## SiO<sub>2</sub>(101) (α-cristobalite, 4.9 single silanols/nm²), band of the O-H stretch of OH bonded to Si (one mode per cell) at the reacting site before the step O-SiH2I* + H2O → O-SiH2(OH)* + HI (earlier: SiH2I2 binds at O-H and loses I as HI), 1.6 nm² cell
r2SCAN+rVV10 results
remark: such values missed their lab check in r2SCAN+rVV10
harmonic normal-mode frequency: 3838 cm-1
anharmonic wavenumber ν̃_anh (Morse approximation): 3653 cm-1
ω<sub>harm</sub> (D in place of H): 2795 cm-1